Computed values

Crystal; Method; Remark; Result
Tc3Cu/a-HfO2 gate stack; r2SCAN; a learned potential made the glass; "work function of the parted electrode 4.196 eV; unrelaxed work of separation 2.164 J/m²"
NiTi/a-Al2O3 gate stack; r2SCAN; a learned potential made the glass; "work function of the parted electrode 3.587 eV; unrelaxed work of separation 2.907 J/m²"
crystalline TiZrN2 on amorphous HfO2; r2SCAN; a learned potential made the glass; "work function of the parted electrode 2.461 eV; unrelaxed work of separation 2.073 J/m²"
largely disordered Lu3Cu/a-HfO2 gate stack, with 4.5 O/nm² at the interface; r2SCAN; a learned potential made the glass; work function of the parted electrode 3.338 eV
BeSr/a-Al2O3 gate stack; r2SCAN; a learned potential made the glass; "work function of the parted electrode 2.627 eV; unrelaxed work of separation 2.469 J/m²"
Pb3Pt/a-HfO2 gate stack; r2SCAN; a learned potential made the glass; "work function of the parted electrode 3.851 eV; unrelaxed work of separation 0.316 J/m²"
crystalline Ti3VC4/a-HfO2 gate stack, with 7 O/nm² at the interface; r2SCAN; a learned potential made the glass; work function of the parted electrode 5.352 eV
crystalline Hf3MoC4 on amorphous ZrO2 with 2 O/nm² between them; r2SCAN; a learned potential made the glass; "work function of the parted electrode 5.392 eV; unrelaxed work of separation 4.164 J/m²"
CuNi/a-ZrO2 gate stack; r2SCAN; a learned potential made the glass; "work function of the parted electrode 4.465 eV; unrelaxed work of separation 1.570 J/m²"
largely disordered RhTi/a-ZrO2 gate stack; r2SCAN; a learned potential made the glass; "work function of the parted electrode 3.547 eV; unrelaxed work of separation 4.348 J/m²"
Ta3Mn/a-Al2O3 gate stack; r2SCAN; a learned potential made the glass; "work function of the parted electrode 3.890 eV; unrelaxed work of separation 2.812 J/m²"
NiPt/a-HfO2 gate stack; r2SCAN; a learned potential made the glass; "work function of the parted electrode 4.743 eV; unrelaxed work of separation 1.845 J/m²"